Task: estimate the DFT-PBEsol result for Zr2PdPtGeSi [Pmm2, orthorhombic].
Answer: formation energy from the elements -0.95 eV per atom